Relaxed structures from a DFT study of these cases:
- solid Cr(C4H7)(C5H5)(CO)2 (C4H7 has SMILES C=C([CH2-])C); molecular crystal
- gaseous Cr(C4H7)(C5H5)(CO)2 (C4H7 has SMILES C=C([CH2-])C)

They can include metastable forms, forms that only their symmetry keeps from distorting, and reference structures, such as a clean host or a free molecule. Many lattices were held, and may come from another functional.

The crystal (Cr(C4H7)(C5H5)(CO)2), relaxed in rev-vdW-DF2 with the lattice free:
{"group": "P2_1/c", "cell": {"a": 7.497, "b": 9.047, "c": 14.566, "beta": 93.05}, "sites": [["C", "4e", 0.0072, 0.2063, 0.9017], ["C", "4e", 0.0222, 0.2313, 0.806], ["C", "4e", 0.1292, 0.0914, 0.929], ["C", "4e", 0.1523, 0.1316, 0.7739], ["C", "4e", 0.2189, 0.045, 0.8498], ["C", "4e", 0.2494, 0.1044, 0.4785], ["C", "4e", 0.2917, 0.09, 0.1787], ["C", "4e", 0.3087, 0.5127, 0.8429], ["C", "4e", 0.3727, 0.0855, 0.2756], ["C", "4e", 0.4768, 0.2207, 0.9518], ["C", "4e", 0.4768, 0.673, 0.1959], ["Cr", "4e", 0.2834, 0.2234, 0.3821], ["H", "4e", 0.0519, 0.6862, 0.235], ["H", "4e", 0.0821, 0.7354, 0.0542], ["H", "4e", 0.1459, 0.0746, 0.1754], ["H", "4e", 0.1523, 0.0469, 0.9979], ["H", "4e", 0.1851, 0.5738, 0.8264], ["H", "4e", 0.1933, 0.122, 0.7036], ["H", "4e", 0.3195, 0.5414, 0.3485], ["H", "4e", 0.3244, 0.1931, 0.1433], ["H", "4e", 0.3487, 0.5017, 0.6397], ["H", "4e", 0.3708, 0.6253, 0.1508], ["H", "4e", 0.4043, 0.57, 0.8898], ["H", "4e", 0.4344, 0.7397, 0.7421], ["O", "4e", 0.2233, 0.0327, 0.5443], ["O", "4e", 0.4005, 0.6827, 0.4996]]}

A free molecule (11 C, 1 Cr, 12 H and 2 O atoms), relaxed in rev-vdW-DF2:
26
pbc="F F F"
H 2.438 -2.552 0.104
H 2.407 -1.06 1.059
H 2.556 -0.99 -0.724
H 0.159 -1.528 2.116
H -1.146 -2.308 1.084
H -0.935 -2.209 -1.436
H 0.519 -1.359 -2.173
H -0.627 2.066 2.227
H -1.893 2.811 -0.048
H 1.761 1.023 1.546
H -0.262 2.238 -2.133
H 1.987 1.128 -1.147
O -2.666 -0.112 -2.207
O -2.995 -0.267 1.718
C -1.859 -0.017 -1.358
C -2.058 -0.111 1.025
C 2.072 -1.511 0.114
C -0.281 -1.641 1.121
C -0.08 -1.547 -1.276
C -0.239 1.964 1.217
C -0.905 2.362 0.017
C 1.02 1.417 0.856
C -0.047 2.055 -1.083
C 1.138 1.472 -0.561
C 0.571 -1.536 -0.013
Cr -0.638 0.21 -0.045

A free molecule (11 C, 1 Cr, 12 H and 2 O atoms), relaxed in rev-vdW-DF2:
26
pbc="F F F"
H 2.606 0.46 -2.38
H 2.543 -0.781 -1.115
H 2.635 0.956 -0.677
H 0.345 -1.764 -1.9
H -0.923 -0.613 -2.561
H -0.792 1.839 -1.944
H 0.568 2.408 -0.849
H 0.573 -2.555 1.046
H -1.783 -1.838 2.157
H 2.187 -0.385 1.064
H -1.644 0.769 2.814
H 0.8 1.686 2.114
O -2.679 2.161 0.09
O -2.883 -1.667 -0.874
C -1.863 1.314 0.091
C -1.987 -1.007 -0.494
C 2.199 0.23 -1.38
C -0.115 -0.773 -1.842
C 0.009 1.559 -1.255
C 0.317 -1.565 1.416
C -0.923 -1.19 2.012
C 1.159 -0.416 1.408
C -0.849 0.184 2.358
C 0.437 0.669 1.979
C 0.697 0.327 -1.445
Cr -0.635 -0.009 0.169
